niobium diphosphide (C2/m); DFT-r2SCAN; lowest optical-branch frequency at the BZ center (negative for an imaginary mode) 173.8 cm⁻¹